DFT results

When ZrSiO4 (Cmmm) is calculated with HSE03, the calculated electronic band gap is 2.7 eV. Experiment gives ZrSiO4 (phase not stated) a band gap of 6.5 eV (approximate).